DFT results

Crystal  System  Functional  Remark  Electronic free energy relative to AbC AcB stacking with 3×10¹³ holes per cm² [meV per unit cell]  Electronic free energy relative to AbC AcB stacking with 1×10¹³ holes per cm² [meV per unit cell]  Electronic free energy relative to AbC AcB stacking with 0.3×10¹³ holes per cm² [meV per unit cell]  Electronic free energy relative to AbC AcB stacking with no carriers [meV per unit cell]  Electronic free energy relative to AbC AcB stacking with 0.3×10¹³ electrons per cm² [meV per unit cell]  Electronic free energy relative to AbC AcB stacking with 1×10¹³ electrons per cm² [meV per unit cell]
an antiparallel bilayer of HfS2 midway between AbC AcB and AbC BaC stacking  sites lettered from the bottom, anions in capitals, doped by two symmetric gates, carriers at 300 K, atoms held fixed  rev-vdW-DF2 with spin-orbit coupling  not checked against measurements  11.51  11.73  11.76  11.76  11.77  11.76
an antiparallel bilayer of ZrSe2 midway between AbC AcB and AbC BaC stacking  sites lettered from the bottom, anions in capitals, doped by two symmetric gates, carriers at 300 K, atoms held fixed  rev-vdW-DF2 with spin-orbit coupling  not checked against measurements  12.97  13.19  13.18  13.14  13.16  13.12